Calculated properties

compound, space group, case, method, remark, result
Nb3CN2, Cmc21, "neutral Nb vacancy (next to 1 C and 5 N), 24-atom cell", DFT (r2SCAN), -, electronic density of states near the Fermi level (within about 0.4 eV) 0.327 states/eV per atom
Rb2Cu2HfTe4, C2/m, "As at the Te position (3-fold site), As doping level: 12.5%", HISS, doubtful, electronic density of states near the Fermi level (within about 0.4 eV) 0.179 states/eV per atom
Ag5Cu2Al7, P-6m2, "Hg at the Al position (site 4 of 4), Hg doping level: 14.3%", vdW-DF3-opt1, -, electronic density of states near the Fermi level (within about 0.4 eV) 0.253 states/eV per atom
La4NiGa3, Pmm2, "Zr at the La position (9-fold site), substituted fraction x = 1/16", SOGGA, -, electronic density of states near the Fermi level (within about 0.4 eV) 1.014 states/eV per atom
Nb14PtSn, Cmmm, "Zr substituting for Nb (site 6 of 6), 3.57% Zr", hybrid DFT (HSE06), -, electronic density of states near the Fermi level (within about 0.4 eV) 0.808 states/eV per atom
TaMo3Ge4Si4, Pm, "Ga at the Si position (next to 3 Ge, 3 Mo, 2 Si and 2 Ta), substituted fraction x = 1/8", DFT (r2SCAN), -, electronic density of states near the Fermi level (within about 0.4 eV) 0.285 states/eV per atom
PdSn2, Fm-3m, "neutral Pd-on-Sn antisite, 24-atom cell", hybrid DFT (HSE06), doubtful, electronic density of states near the Fermi level (within about 0.4 eV) 0.379 states/eV per atom
TaMoS4, R3m, "neutral S vacancy (site 4 of 4), 24-atom cell", MS0, -, electronic density of states near the Fermi level (within about 0.4 eV) 0.418 states/eV per atom
Ir5Rh2Co7, P3m1, -, DFT (r2SCAN), -, electronic density of states near the Fermi level (within about 0.4 eV) 0.943 states/eV per atom; spin polarization near the Fermi level -28.29 %; maximum site-projected spin moment 2.100 μB
gamma-Nb4N3, -, "Ag at the Nb position (5-fold site), substituted fraction x = 1/20", r2SCAN+SOC, -, electronic density of states near the Fermi level (within about 0.4 eV) 0.390 states/eV per atom
Au2Cu13, P-1, "Ag at the Au position, substituted fraction x = 1/4", DFT (r2SCAN), -, electronic density of states near the Fermi level (within about 0.4 eV) 0.283 states/eV per atom
Ta2RhC, R-3m, "Nb at the Ta position, substituted fraction x = 1/14", DFT (r2SCAN), -, electronic density of states near the Fermi level (within about 0.4 eV) 0.510 states/eV per atom